tetragonal Mn₅FeCo₄ (#123) by r²SCAN -> resistivity × MFP, worst axis 22.9 ×10⁻¹⁶ Ω m², charge-current spin polarization Pj 39 %
rhombohedral TaVF₆ (#166) by r²SCAN+U -> distance between the nearest tantalum and fluorine atoms 1.98 Å, distance between the nearest vanadium and fluorine atoms 2.07 Å
tetragonal Cd₂SiS₄ (#121) by r²SCAN+rVV10 shifted to the HSE06 gap -> refractive index at 589 nm (E ⊥ c) 2.33, nc(589 nm) 2.28
monoclinic Ca₂NbWO₆ (#14) by r²SCAN+U -> elastic constant C11 261 GPa, elastic constant C12 161 GPa, elastic constant C13 92.2 GPa, elastic constant C22 295 GPa, elastic constant C23 95.5 GPa, elastic constant C33 332 GPa
triclinic CrTcO₄Cl (#2) by r²SCAN+U -> convex hull distance ΔE_hull 78 meV per atom, density 3.84 g/cm3
tetragonal Ti₃Ru₂ (#123) by r²SCAN -> compression modulus 191 GPa
tetragonal Sc₂Pt₉Zn (#123) by r²SCAN -> spectral reflectance R(λ) at 450 nm 68 %, spectral reflectance R(λ) at 550 nm 61 %, spectral reflectance R(λ) at 633 nm 53 %, spectral reflectance R(λ) at 650 nm 52 %
Cs3BaMn2Br9 (P-3m1) by r²SCAN+U+rVV10 -> effective mass of electrons 0.51 mₑ
Ti3Co4Ge4 (Immm) by r²SCAN -> Ge 4p electron count per atom (filled states) 3.2, centre of gravity of the occupied Ge 4p states with respect to the Fermi energy -3.83 eV
Y3Zr2TaN6 (C2/m) by HSE06 -> theoretical band-gap energy 0.00 eV
orthorhombic Mn₅Si (#65) by r²SCAN -> rigidity modulus 67.1 GPa, tensile modulus 162 GPa, Poisson's ratio σ 0.21, density 6.35 g/cm3, bulk modulus (K) 91.3 GPa, universal elastic anisotropy (AU) 1.4
YCm3(PO4)4 (Cm) by r²SCAN -> V/N 12.7 A^3/atom
tetragonal Ag₄OF₂ (#139) by r²SCAN -> density of electronic states at εF 0.097 per eV per atom
monoclinic Sr₂NiIn₂ (#12) by r²SCAN -> distance between the nearest nickel and indium atoms 2.61 Å, distance between the nearest strontium and nickel atoms 3.30 Å
tetragonal MgInCrO₄ (#91) by r²SCAN+U -> density of states effective mass for electrons 0.39 mₑ, effective DOS Nc (T = 300 K) 6.1e+18 per cm³, ΔE to next CB (same spin) 0.56 eV, mh* 17 mₑ, hole DOS mass mdh 14 mₑ, 300 K effective density of valence-band states NV 1.4e+21 per cm³
tetragonal Mn₂Fe₄Ga₂C (#123) by r²SCAN -> spectral reflectance R(λ) at 450 nm 45 %, spectral reflectance R(λ) at 550 nm 53 %, spectral reflectance R(λ) at 633 nm 56 %, spectral reflectance R(λ) at 650 nm 57 %